The C-C pair (C_{O}–C_{Si}) in α-quartz SiO₂ (charge -1, spin 1/2, about C1 symmetry, nucleus: O with 2 Si at 1.60 to 1.63 Å, 2.84 Å from the atom with the most spin) was studied in PBEsol on HSE06 geometries (remark: this charge is never the stable one), where its isotropic ¹⁷O HFCC equals -13.5 MHz, its axial component of the ¹⁷O hyperfine tensor, (A∥ − A_iso)/2 equals -4.11 MHz, its ¹⁷O quadrupole coupling constant equals -5.06 MHz and its site spin magnetisation (Voronoi-cell integration) equals 0.026 electrons.
The O-O pair (Oᵢ–Oᵢ) in monoclinic HfO₂ (P2₁/c, no. 14) (charge -1, spin 1/2, about C1 symmetry, nucleus: O with 1 O at 1.46 Å and 3 Hf at 2.17 to 2.79 Å, part of the defect, 4.48 Å from the atom with the most spin) was studied in r2SCAN on HSE06 geometries (remark: this charge is never the stable one; in a test radical the isotropic part was over 25% off the all-electron value), where its isotropic ¹⁷O HFCC equals 0.09 MHz and its axial component of the ¹⁷O hyperfine tensor, (A∥ − A_iso)/2 equals -0.12 MHz.